Fe15Mn (Pm-3m) was studied in MACE-MPA-0 (machine-learned potential), where its volume equals 11.8 Å^3/atom.
Within PBEsol, Sn3GaIn2Ag2 (C222) is found to have a volume of 22.5 Å^3/atom.
Within EAM (force field), Pd2Cu2Ag3 (Cm) (+3% biaxial strain in the (010) plane) is found to have a volume of 15.2 Å^3/atom.
AlGa4As5 (I-4) (+0.5% biaxial strain in the (001) plane) was studied in MACE-MPA-0 (machine-learned potential), where its volume equals 23.7 Å^3/atom.